First-principles data

DFT-r2SCAN run on Al₄InPt₃Sr₂ [P4̄m2] finished: Sr 4d projected DOS at the Fermi level (states/eV per Sr atom) = 0.57, Pt 5d projected DOS at the Fermi level (states/eV per Pt atom) = 0.28, In 5s projected DOS at the Fermi level (states/eV per In atom) = 0.038, In 5p projected DOS at the Fermi level (states/eV per In atom) = 0.27, Al 3p projected DOS at the Fermi level (states/eV per Al atom) = 0.57
DFT-r2SCAN run on V3P2 [P4/m] finished: V 3d projected DOS at the Fermi level (states/eV per V atom) = 0.64, P 3p projected DOS at the Fermi level (states/eV per P atom) = 0.057
DFT-r2SCAN run on Pd₅Sc₆Zn [Cmmm] finished: Sc 3d projected DOS at the Fermi level (states/eV per Sc atom) = 0.68, Pd 4d projected DOS at the Fermi level (states/eV per Pd atom) = 0.20, Zn 3d projected DOS at the Fermi level (states/eV per Zn atom) = 0.012
DFT-r2SCAN run on NdCoSi3 [I4mm] finished: Nd 5d projected DOS at the Fermi level (states/eV per Nd atom) = 0.25, Co 3d projected DOS at the Fermi level (states/eV per Co atom) = 0.50, Si 3p projected DOS at the Fermi level (states/eV per Si atom) = 0.22
DFT-r2SCAN run on CGeMgSc₂ [P4/mmm] finished: Sc 3d projected DOS at the Fermi level (states/eV per Sc atom) = 0.13, Ge 4s projected DOS at the Fermi level (states/eV per Ge atom) = 0.002, Ge 4p projected DOS at the Fermi level (states/eV per Ge atom) = 0.061, C 2p projected DOS at the Fermi level (states/eV per C atom) = 0.037
DFT-r2SCAN run on Pt2Cu5Ga [Pbam] finished: Pt 5d projected DOS at the Fermi level (states/eV per Pt atom) = 0.19, Cu 3d projected DOS at the Fermi level (states/eV per Cu atom) = 0.077, Ga 4s projected DOS at the Fermi level (states/eV per Ga atom) = 0.053, Ga 4p projected DOS at the Fermi level (states/eV per Ga atom) = 0.29
DFT-r2SCAN run on CGeV₂ [P6₃/mmc] finished: V 3d projected DOS at the Fermi level (states/eV per V atom) = 1.06, Ge 4s projected DOS at the Fermi level (states/eV per Ge atom) = 0.045, Ge 4p projected DOS at the Fermi level (states/eV per Ge atom) = 0.20, C 2p projected DOS at the Fermi level (states/eV per C atom) = 0.071
DFT-r2SCAN run on TmZn12 [I4/mmm] finished: Tm 5d projected DOS at the Fermi level (states/eV per Tm atom) = 0.51, Zn 3d projected DOS at the Fermi level (states/eV per Zn atom) = 0.005
r²SCAN+rVV10 run on P₄Rb₆V [P6₃mc] finished: V 3d projected DOS at the Fermi level (states/eV per V atom) = 0.041, P 3p projected DOS at the Fermi level (states/eV per P atom) = 2.27
DFT-r2SCAN run on CNSbZr₃ [P3̄m1] finished: Zr 4d projected DOS at the Fermi level (states/eV per Zr atom) = 0.68, C 2p projected DOS at the Fermi level (states/eV per C atom) = 0.11, Sb 5s projected DOS at the Fermi level (states/eV per Sb atom) = 0.033, Sb 5p projected DOS at the Fermi level (states/eV per Sb atom) = 0.62, N 2p projected DOS at the Fermi level (states/eV per N atom) = 0.17
DFT-r2SCAN run on InLa₂N [Cmcm] finished: La 5d projected DOS at the Fermi level (states/eV per La atom) = 0.70, La 4f projected DOS at the Fermi level (states/eV per La atom) = 0.11, In 5s projected DOS at the Fermi level (states/eV per In atom) = 0.026, In 5p projected DOS at the Fermi level (states/eV per In atom) = 0.36, N 2p projected DOS at the Fermi level (states/eV per N atom) = 0.089
DFT-r2SCAN run on Cu₂In₅La₄ [P2/m] finished: La 5d projected DOS at the Fermi level (states/eV per La atom) = 1.16, La 4f projected DOS at the Fermi level (states/eV per La atom) = 0.12, Cu 3d projected DOS at the Fermi level (states/eV per Cu atom) = 0.081, In 5s projected DOS at the Fermi level (states/eV per In atom) = 0.040, In 5p projected DOS at the Fermi level (states/eV per In atom) = 0.53
DFT-r2SCAN run on Nb₄TaTi₃ [Immm] finished: Ti 3d projected DOS at the Fermi level (states/eV per Ti atom) = 1.39, Ta 5d projected DOS at the Fermi level (states/eV per Ta atom) = 1.12, Nb 4d projected DOS at the Fermi level (states/eV per Nb atom) = 1.04
r²SCAN+U run on Ba₂CuHgO₅Tl [I4mm] finished: Tl 6s projected DOS at the Fermi level (states/eV per Tl atom) = 0.23, Tl 6p projected DOS at the Fermi level (states/eV per Tl atom) = 0.16, Ba 5d projected DOS at the Fermi level (states/eV per Ba atom) = 0.009, Cu 3d projected DOS at the Fermi level (states/eV per Cu atom) = 0.22, Hg 5d projected DOS at the Fermi level (states/eV per Hg atom) = 0.019, O 2p projected DOS at the Fermi level (states/eV per O atom) = 0.18
DFT-r2SCAN run on Y2V2Ge2C [I4/mmm] finished: Y 4d projected DOS at the Fermi level (states/eV per Y atom) = 0.98, V 3d projected DOS at the Fermi level (states/eV per V atom) = 0.65, Ge 4s projected DOS at the Fermi level (states/eV per Ge atom) = 0.008, Ge 4p projected DOS at the Fermi level (states/eV per Ge atom) = 0.14, C 2p projected DOS at the Fermi level (states/eV per C atom) = 0.086
r²SCAN+rVV10 run on ordered Y₂SbTe₀.₅Se₀.₅ [P2/m] finished: Y 4d projected DOS at the Fermi level (states/eV per Y atom) = 0.62, Sb 5s projected DOS at the Fermi level (states/eV per Sb atom) = 0.004, Sb 5p projected DOS at the Fermi level (states/eV per Sb atom) = 0.093, Te 5s projected DOS at the Fermi level (states/eV per Te atom) = 0.005, Te 5p projected DOS at the Fermi level (states/eV per Te atom) = 0.078, Se 4p projected DOS at the Fermi level (states/eV per Se atom) = 0.065
DFT-r2SCAN run on Mg₂Pt₃Zr [P4/mmm] finished: Zr 4d projected DOS at the Fermi level (states/eV per Zr atom) = 0.83, Pt 5d projected DOS at the Fermi level (states/eV per Pt atom) = 0.21
DFT-r2SCAN run on NbRu₂Zr₃ [P4/mmm] finished: Zr 4d projected DOS at the Fermi level (states/eV per Zr atom) = 0.49, Nb 4d projected DOS at the Fermi level (states/eV per Nb atom) = 1.12, Ru 4d projected DOS at the Fermi level (states/eV per Ru atom) = 0.28
DFT-r2SCAN run on CGe₂LaW₂ [P4/mmm] finished: La 5d projected DOS at the Fermi level (states/eV per La atom) = 0.28, La 4f projected DOS at the Fermi level (states/eV per La atom) = 0.11, W 5d projected DOS at the Fermi level (states/eV per W atom) = 0.63, Ge 4s projected DOS at the Fermi level (states/eV per Ge atom) = 0.015, Ge 4p projected DOS at the Fermi level (states/eV per Ge atom) = 0.16, C 2p projected DOS at the Fermi level (states/eV per C atom) = 0.15
DFT-r2SCAN run on Mg₂Pd₄Sr₃ [C2/m] finished: Sr 4d projected DOS at the Fermi level (states/eV per Sr atom) = 0.54, Pd 4d projected DOS at the Fermi level (states/eV per Pd atom) = 0.16
r²SCAN+rVV10 run on AgBi₂S₄ [Fd3̄m] finished: Ag 4d projected DOS at the Fermi level (states/eV per Ag atom) = 0.26, Bi 6s projected DOS at the Fermi level (states/eV per Bi atom) = 0.21, Bi 6p projected DOS at the Fermi level (states/eV per Bi atom) = 0.030, S 3p projected DOS at the Fermi level (states/eV per S atom) = 0.65
DFT-r2SCAN run on CuO₆RhSr₂ [I4/m] finished: Sr 4d projected DOS at the Fermi level (states/eV per Sr atom) = 0.031, Cu 3d projected DOS at the Fermi level (states/eV per Cu atom) = 0.33, Rh 4d projected DOS at the Fermi level (states/eV per Rh atom) = 0.72, O 2p projected DOS at the Fermi level (states/eV per O atom) = 0.15
DFT-r2SCAN run on Cu₃Pd₄Ta [I4/mmm] finished: Ta 5d projected DOS at the Fermi level (states/eV per Ta atom) = 0.89, Pd 4d projected DOS at the Fermi level (states/eV per Pd atom) = 0.22, Cu 3d projected DOS at the Fermi level (states/eV per Cu atom) = 0.18
DFT-r2SCAN run on Mg₃Ru [Pmmn] finished: Ru 4d projected DOS at the Fermi level (states/eV per Ru atom) = 0.64
DFT-r2SCAN run on As₂HfRh₇ [I4/mmm] finished: Hf 5d projected DOS at the Fermi level (states/eV per Hf atom) = 0.31, Rh 4d projected DOS at the Fermi level (states/eV per Rh atom) = 0.75, As 4s projected DOS at the Fermi level (states/eV per As atom) = 0.041, As 4p projected DOS at the Fermi level (states/eV per As atom) = 0.13
DFT-r2SCAN run on LaMgSn6 [P4/mmm] finished: La 5d projected DOS at the Fermi level (states/eV per La atom) = 0.62, La 4f projected DOS at the Fermi level (states/eV per La atom) = 0.14, Sn 5s projected DOS at the Fermi level (states/eV per Sn atom) = 0.067, Sn 5p projected DOS at the Fermi level (states/eV per Sn atom) = 0.37
r²SCAN+rVV10 run on AuSn3Se2 [I4/mmm] finished: Au 5d projected DOS at the Fermi level (states/eV per Au atom) = 0.076, Sn 5s projected DOS at the Fermi level (states/eV per Sn atom) = 0.073, Sn 5p projected DOS at the Fermi level (states/eV per Sn atom) = 0.32, Se 4p projected DOS at the Fermi level (states/eV per Se atom) = 0.12
DFT-r2SCAN run on As₇Co₁₂Sc₂ [P6̄] finished: Sc 3d projected DOS at the Fermi level (states/eV per Sc atom) = 0.49, Co 3d projected DOS at the Fermi level (states/eV per Co atom) = 0.41, As 4s projected DOS at the Fermi level (states/eV per As atom) = 0.012, As 4p projected DOS at the Fermi level (states/eV per As atom) = 0.19
r²SCAN+U run on MoO₆TaV [P3̄1c] finished: Ta 5d projected DOS at the Fermi level (states/eV per Ta atom) = 0.006, V 3d projected DOS at the Fermi level (states/eV per V atom) = 0.15, Mo 4d projected DOS at the Fermi level (states/eV per Mo atom) = 0.030, O 2p projected DOS at the Fermi level (states/eV per O atom) = 0.015
DFT-r2SCAN run on Mg₈SrZn₄ [I4/mmm] finished: Sr 4d projected DOS at the Fermi level (states/eV per Sr atom) = 1.01, Zn 3d projected DOS at the Fermi level (states/eV per Zn atom) = 0.005
DFT-r2SCAN run on Au₂La₄Pt₅ [P2/m] finished: La 5d projected DOS at the Fermi level (states/eV per La atom) = 0.47, La 4f projected DOS at the Fermi level (states/eV per La atom) = 0.053, Pt 5d projected DOS at the Fermi level (states/eV per Pt atom) = 0.22, Au 5d projected DOS at the Fermi level (states/eV per Au atom) = 0.058
DFT-r2SCAN run on InIr₄Sc₅ [P4/mmm] finished: Sc 3d projected DOS at the Fermi level (states/eV per Sc atom) = 0.19, Ir 5d projected DOS at the Fermi level (states/eV per Ir atom) = 0.12, In 5s projected DOS at the Fermi level (states/eV per In atom) = 0.032, In 5p projected DOS at the Fermi level (states/eV per In atom) = 0.29